First-principles data

## NbIr (space group No. 51), Hf-for-Nb substitution (Hf(Nb)) (site 1 of 2), 1 in every 12 substituted
DFT-LDA results
remark: doubtful: it includes the strain energy of another functional's geometry
substitution energy: -0.48 eV

## GaAl4P2As3 (space group Cm), In substituting for Al (site 3 of 4), 1 in 12
DFT-LDA results
remark: doubtful: it includes the strain energy of another functional's geometry
substitution energy: 0.68 eV

## BaIn4Ge2 (space group No. 136), Sn-for-Ge substitution (Sn(Ge)), 1 in every 8 substituted
DFT (r2SCAN) results
substitution energy: -0.15 eV

## HfPtAl (space group No. 189), Pd-for-Pt substitution (Pd(Pt)) (next to 3 Al and 6 Hf), 1 in every 9 substituted
DFT-LDA results
remark: doubtful: it includes the strain energy of another functional's geometry
substitution energy: 0.87 eV

## Ru2RhCo3Al6 (space group No. 1), Mn-for-Co substitution (Mn(Co)) (site 1 of 3), 1 in every 9 substituted
DFT (r2SCAN) results
remark: doubtful: the cells may be in different spin or electronic states, so their differences needn't come from the stated change
substitution energy: 0.10 eV

## Au4In7Bi (space group P-43m), Sb substituting for Bi, 1 in 4
SevenNet-l3i5 (machine-learned potential) results
substitution energy: 0.03 eV

## BaSrMgTaO6 (space group No. 216), K-for-Sr substitution (K(Sr)), 1 in every 4 substituted
SCAN+rVV10 results
remark: doubtful: it includes the strain energy of another functional's geometry
substitution energy: 4.68 eV

## BeCN2 (space group I-42d), Sb substituting for Be, 1 in 12
SevenNet-0 (machine-learned potential) results
substitution energy: 3.27 eV

## Ta3TeI7 (space group No. 186), Br-for-I substitution (Br(I)) (site 2 of 3), 1 in every 28 substituted
r²SCAN+rVV10 results
remark: doubtful: it includes the strain energy of another functional's geometry
substitution energy: -0.59 eV

## Hf2S (space group No. 194), Ga-for-Hf substitution (Ga(Hf)), 1 in every 16 substituted
DFT (r2SCAN) results
substitution energy: 1.06 eV

## chalcopyrite AgAlSe2, O-for-Se substitution (O(Se)), 1 in every 16 substituted
TPSS results
remark: doubtful: it includes the strain energy of another functional's geometry
substitution energy: -2.32 eV

## CuGa2AsSe2 (space group No. 119), Cl-for-Se substitution (Cl(Se)), 1 in every 10 substituted
DFT (PBEsol) results
substitution energy: 0.75 eV

## V2Cl3Br3 (space group No. 189), Mn-for-vanadium substitution (Mn(V)), 1 in every 6 substituted
MACE-MPA-0 (machine-learned potential) results
remark: doubtful: it includes the strain energy of another functional's geometry
substitution energy: 0.88 eV

## Rb2Sb2Al2O7 (space group P-3m1), F substituting for O (5-fold site), 1 in 14
r²SCAN+D4 results
remark: doubtful: it includes the strain energy of another functional's geometry
substitution energy: 0.04 eV

## Ca5Mg (space group No. 187), Al-for-Mg substitution (Al(Mg)), 1 in every 4 substituted
hybrid DFT (HSE06) results
substitution energy: -0.43 eV

## Fe13Ge3 (space group No. 221), Mn-for-Ge substitution (Mn(Ge)), 1 in every 6 substituted
PET-OMat-S (machine-learned potential) results
substitution energy: 0.44 eV

## chalcopyrite CdSiAs2, Pd-for-Si substitution (Pd(Si)), 1 in every 8 substituted
OFR2 results
remark: doubtful: it includes the strain energy of another functional's geometry
substitution energy: 1.42 eV

## Y2I3 (space group No. 12), Zr-for-Y substitution (Zr(Y)) (9-fold site), 1 in every 12 substituted
r²SCAN+D3(BJ) results
substitution energy: 1.28 eV

## In2Ga2BAs5 (space group No. 119), Te-for-B substitution (Te(B)), 1 in every 5 substituted
hybrid DFT (HSE06) results
remark: doubtful: the cell isn't fully relaxed
substitution energy: -1.42 eV

## Sr2Bi2O7 (space group No. 74), Ba-for-Sr substitution (Ba(Sr)) (site 1 of 2), 1 in every 8 substituted
DFT (PBEsol) results
substitution energy: 0.44 eV

## CaYIn6 (space group No. 123), Sr-for-Y substitution (Sr(Y)), 1 in every 4 substituted
hybrid DFT (HSE06) results
remark: doubtful: it includes the strain energy of another functional's geometry
substitution energy: 0.75 eV

## Nb5Se4 (space group No. 87), Lu-for-Nb substitution (Lu(Nb)) (12-fold site), 1 in every 15 substituted
SG4 results
remark: doubtful: it includes the strain energy of another functional's geometry
substitution energy: 0.46 eV

## Fe4Co5 (space group I4/mmm), Ru substituting for Fe, 1 in 12
r²SCAN+rVV10 results
remark: doubtful: it includes the strain energy of another functional's geometry
substitution energy: 0.82 eV

## Pb3O4 (space group Pbam), Be substituting for Pb (site 2 of 2), 1 in 12
hybrid DFT (HSE06) results
substitution energy: -2.10 eV